hybrid DFT (HSE06) predicts that trigonal Gd2 In1 Pd6 in P3̄m1, trigonal (-1.5% uniaxial strain along [0001]) (remark: doubtful) has a density of states within about 0.2 eV of the Fermi level of 0.279 states/eV per atom.
DFT (r2SCAN) gives hexagonal Al1 Ga1 Hf2 Rh2 in P6̄m2, hexagonal a density of states within about 0.2 eV of the Fermi level of 0.619 states/eV per atom.
DFT (r2SCAN) predicts that cubic Mn4 N1 in Pm3̄m, cubic (+3% biaxial strain in the (110) plane) has a density of states within about 0.2 eV of the Fermi level of 0.821 states/eV per atom, a spin polarisation near the Fermi level of -66.52 % and a largest spin moment on one atom of 3.999 μB. In experiments on unstrained Mn4 N1 (antiperovskite, Pm-3m), the ordered moment is 3.53 μB (powder, for Mn, 300 K, corner site Mn(I), neutron diffraction).
revTPSS predicts that trigonal Hf2 S4 Sn1 Te2 in P3m1, trigonal has a density of states within about 0.2 eV of the Fermi level of 0.230 states/eV per atom.
DFT (LDA) gives NbCdI4 in C2/m a density of states within about 0.2 eV of the Fermi level of 0.671 states/eV per atom.
PBEsol+SOC gives rhombohedral Ir2 Ti3 V3 in R32, rhombohedral a density of states within about 0.2 eV of the Fermi level of 0.878 states/eV per atom.
AM05 predicts that rhombohedral Ge1 Mn3 Ta2 in R3̄m, rhombohedral (spins 120° order) has a density of states within about 0.2 eV of the Fermi level of 1.442 states/eV per atom, a largest spin moment on one atom of 0.822 μB and an energy relative to the parallel start of 54.07 meV per Mn atom.
DFT (LDA) predicts that orthorhombic Ag1 Au1 In4 Yb2 in Amm2, orthorhombic (+1.5% uniaxial strain along [010]) (remark: doubtful) has a density of states within about 0.2 eV of the Fermi level of 0.344 states/eV per atom.
hybrid DFT (HSE06) gives tetragonal Au1 Ga2 In1 P4 in P4̄2m, tetragonal a density of states within about 0.2 eV of the Fermi level of 0.311 states/eV per atom.
DFT (LDA) gives MoSi3C4 in Amm2 (at 6 GPa) a density of states within about 0.2 eV of the Fermi level of 0.295 states/eV per atom.
DFT (r2SCAN) predicts that tetragonal Cl1 In2 O4 Sm1 in P4/mmm, tetragonal (on the lattice of SmBi2O4Cl) has a density of states within about 0.2 eV of the Fermi level of 0.559 states/eV per atom, a spin polarisation near the Fermi level of 96.29 % and a largest spin moment on one atom of 4.972 μB.
DFT-PBEsol predicts that tetragonal Ba1 Cu1 Mg1 in P4/nmm, tetragonal has a density of states within about 0.2 eV of the Fermi level of 0.755 states/eV per atom, a shear modulus (Hill average) of 10.96 GPa, a Young's modulus (Hill average) of 27.73 GPa, an elastic constant C11 of 41.76 GPa, an elastic constant C12 of 17.37 GPa and an elastic constant C13 of 14.55 GPa.